Computed values

Q: What does r²SCAN give for a neutral vacancy on the S sublattice (V_{S}) (next to 4 Cd) in ZnCd2S2Se (space group Cm) (24-atom supercell, referenced to the pure elements)?
A: The ΔEf is 2.63 eV.

Task: estimate the GGA-PBEsol result for a neutral vacancy on the vanadium sublattice (v_{V}) (10-fold site) in V2TiZrSi8 (space group P1) (36-atom supercell, referenced to the pure elements).
Answer: ΔEf 1.47 eV